Mo8CP3 [P422]
functional: optB88-vdW
remark: doubtful: it includes the strain energy of another functional's geometry
energy of mixing from Mo2P and Mo2C in the I4/mcm structure: 36.97 meV/atom